| crystal | space group | functional | remark | energy of formation [eV per atom] |
|---|---|---|---|---|
| SiGe9 | I-4m2 | HSE06 hybrid DFT | - | 0.01 |
| ZnCaBaAs₂ | Cmc2₁ | WC | doubtful: it includes the strain energy of another functional's geometry | -1.00 |
| ScYPtGa | Amm2 | r2SCAN+SOC | - | -1.00 |
| VNb₂TiN₄ | Pmm2 | r2SCAN+SOC | - | -1.40 |